Calculated properties

Ni3Zn2Ga2 (No. 166); r2SCAN meta-GGA; worst-axis ρ0λ: 18.5 ×10⁻¹⁶ Ω m²
TiNi9Al2 (No. 123); r2SCAN meta-GGA; worst-axis ρ0λ: 23.4 ×10⁻¹⁶ Ω m²; transport spin polarization Pt: -1 %
Mg6GaSi (No. 38); r2SCAN meta-GGA; worst-axis ρ0λ: 15.9 ×10⁻¹⁶ Ω m²
LaIr (No. 62); r2SCAN meta-GGA; worst-axis ρ0λ: 60.8 ×10⁻¹⁶ Ω m²
ScRh2Ge (P4/mmm); r2SCAN meta-GGA; worst-axis ρ0λ: 28.0 ×10⁻¹⁶ Ω m²
Hf5Co6Al (No. 71); r2SCAN meta-GGA; worst-axis ρ0λ: 30.2 ×10⁻¹⁶ Ω m²; transport spin polarization Pt: 97 %
Sc6RhSb2 (No. 189); r2SCAN meta-GGA; worst-axis ρ0λ: 60.7 ×10⁻¹⁶ Ω m²; transport spin polarization Pt: 42 %
Ca3YSe4 (No. 65); r2SCAN+rVV10; worst-axis ρ0λ: 33.4 ×10⁻¹⁶ Ω m²
TiMoAs4 (Cm); r2SCAN meta-GGA; worst-axis ρ0λ: 751 ×10⁻¹⁶ Ω m²
Y4AuInO (No. 63); r2SCAN meta-GGA; worst-axis ρ0λ: 113 ×10⁻¹⁶ Ω m²
Ag7Au3Sn (No. 156); r2SCAN meta-GGA; worst-axis ρ0λ: 18.6 ×10⁻¹⁶ Ω m²
VPt5Ge (P4/mmm); r2SCAN meta-GGA; worst-axis ρ0λ: 48.1 ×10⁻¹⁶ Ω m²; transport spin polarization Pt: 12 %
NdAl2Ge2 (No. 164); r2SCAN meta-GGA; worst-axis ρ0λ: 79.5 ×10⁻¹⁶ Ω m²
LiEuSb (Pnma); r2SCAN+rVV10; worst-axis ρ0λ: 186 ×10⁻¹⁶ Ω m²; transport spin polarization Pt: 100 %
Hf5Rh2In4 (No. 55); r2SCAN meta-GGA; worst-axis ρ0λ: 204 ×10⁻¹⁶ Ω m²
V5Mn4Pd (No. 123); r2SCAN meta-GGA; worst-axis ρ0λ: 13.5 ×10⁻¹⁶ Ω m²; transport spin polarization Pt: -59 %
Ba2Pd6SnAs (R-3m); r2SCAN meta-GGA; worst-axis ρ0λ: 35.7 ×10⁻¹⁶ Ω m²
MgAg2Ga2 (No. 12); r2SCAN meta-GGA; worst-axis ρ0λ: 13.5 ×10⁻¹⁶ Ω m²
KMnTc2O8 (No. 164); r2SCAN meta-GGA; worst-axis ρ0λ: 312 ×10⁻¹⁶ Ω m²; transport spin polarization Pt: -100 %
Mn3Fe (No. 139); r2SCAN meta-GGA; worst-axis ρ0λ: 22.0 ×10⁻¹⁶ Ω m²; transport spin polarization Pt: 8 %
V12Au3Ge (Pmmm); r2SCAN meta-GGA; worst-axis ρ0λ: 37.6 ×10⁻¹⁶ Ω m²
GdOs2Si2 (No. 139); r2SCAN meta-GGA; worst-axis ρ0λ: 14.7 ×10⁻¹⁶ Ω m²; transport spin polarization Pt: 17 %
CrFe3Ni12 (No. 123); r2SCAN meta-GGA; worst-axis ρ0λ: 15.9 ×10⁻¹⁶ Ω m²; transport spin polarization Pt: 33 %
MgRh3 (No. 139); r2SCAN meta-GGA; worst-axis ρ0λ: 11.3 ×10⁻¹⁶ Ω m²
Ba3Sr2Ca2 (No. 12); r2SCAN meta-GGA; worst-axis ρ0λ: 209 ×10⁻¹⁶ Ω m²
Sr2Cu4Ga3Al (No. 115); r2SCAN meta-GGA; worst-axis ρ0λ: 24.6 ×10⁻¹⁶ Ω m²
Ag3Au3In (No. 176); r2SCAN meta-GGA; worst-axis ρ0λ: 16.4 ×10⁻¹⁶ Ω m²
Ta3Nb4Sn (No. 123); r2SCAN meta-GGA; worst-axis ρ0λ: 10.4 ×10⁻¹⁶ Ω m²
Ca3MgAl3Ge2 (No. 189); r2SCAN meta-GGA; worst-axis ρ0λ: 31.7 ×10⁻¹⁶ Ω m²
TiPt6Al (No. 123); r2SCAN meta-GGA; worst-axis ρ0λ: 17.0 ×10⁻¹⁶ Ω m²
TaPtTe2 (No. 14); r2SCAN+rVV10; worst-axis ρ0λ: 50.2 ×10⁻¹⁶ Ω m²
MgIn2Bi (P4/mmm); r2SCAN+rVV10; worst-axis ρ0λ: 11.2 ×10⁻¹⁶ Ω m²